DFT results

formula & space group & theory & electronic density of states at the Fermi level N(EF) [per eV per atom] \\
\hline
SrAu2Bi4 & Cmmm & r2SCAN+rVV10 & 0.37 \\
B2 VTc & - & r²SCAN & 0.32 \\
Y3MgAg3In2 & Amm2 & r²SCAN & 0.63 \\
YMn7O12 & Im-3 & r2SCAN+U & 0.15 \\
ScMg2Au4Zn & R-3m & r²SCAN & 0.41 \\
La8Ir2Pt3 & C2/m & r²SCAN & 0.78 \\
Sc3Ag2Zn7 & R-3m & r²SCAN & 0.61 \\
Rb2CrI6 & Fm-3m & r2SCAN+U+rVV10 & 0.69 \\
Sc3PtZn3Si2 & P-62m & r²SCAN & 0.37 \\
Sc3P2Te & P63/mmc & r²SCAN & 0.27 \\
CrRh3 & Pm-3m & r²SCAN & 0.95 \\
Ca2Cu4AlSi3 & P-4m2 & r²SCAN & 0.35 \\